DFT results

S$_{3}$Sb$_{4}$Sc$_{4}$Se (I4mm, no. 107) by r2SCAN (remark: doubtful: the cell and its end members may not have kept one structure) => mixing energy relative to ScSbS and ScSbSe in the P4/nmm structure 5.266 meV per atom